First-principles data

## α-cristobalite SiO₂(101) with a single-silanol density of 4.9 nm⁻², reaction O-SiH(NMe2)2* + glycol → O-SiH(NMe2)(OCH2CH2OH)* + HNMe2 (co-reactant's ligand exchange; following O-H* + SiH(NMe2)3 → O-SiH(NMe2)2* + HNMe2; the grafted Si is bonded to one O of the surface), slab area 1.63 nm² per cell
HSE06-D3(BJ)//r²SCAN+rVV10 results
calculated thin-slab band gap with surface states for the starting surface: 5.27 eV
highest occupied level of the slab relative to the vacuum level before the reaction: -6.13 eV
slab LUMO energy relative to vacuum before the reaction step: -0.86 eV
calculated post-reaction bandgap of the thin slab with surface states included and any volatile product desorbed: 5.53 eV
E_HOMO − E_vac of the slab after the reaction step with any gaseous product removed: -6.30 eV
energy of the slab's lowest unoccupied state relative to the vacuum level after reaction and removal of any gas-phase product: -0.78 eV

## interstitial B at the metastable form of the coincidence interface of Si-terminated NiSi2(111) with N-terminated TiN(111), 1 solute per 0.88 nm², 7:12 surface unit cell match, twist angle 10.9°, TiN strain -2.8% and -2.8%
DFT-r2SCAN results
remark: not checked against measurements; an idealized interface, with no sites tried inside the TiN; the clean interface may be only metastable
ΔE_seg for the preferred segregation site, vs an interstitial site in bulk NiSi₂ (<0 = bound): -3.64 eV

## a shorted capacitor of polar (Pca21) HfO2 (001) between Au(111) electrodes, 8 cation planes thick, fcc Au strained to fit the film, abrupt single-domain model, polarization counted from cubic fluorite
TASK on r²SCAN+rVV10 geometries results
remark: not checked against measurements; an electrode reconstructed
electric field in the film perpendicular to the interfaces (positive in the polarisation direction): 0.8 MV/cm

## cleavage of HCOOH* into CHOH* and O* on the (0001) face of ruthenium predosed with 1.9 chd per square nanometre, 1.59 nm² cell, chd: 1,3-cyclohexadiene
harmonic transition-state theory on optB88-vdW//rev-vdW-DF2 results
remark: the same calculation in rev-vdW-DF2 missed its lab check on clean surfaces' barriers; an adsorbed state may be short-lived
log10 of the reverse rate coefficient in s⁻¹ per surface site at 300 °C, for unit coverages of the reacting species: 1.5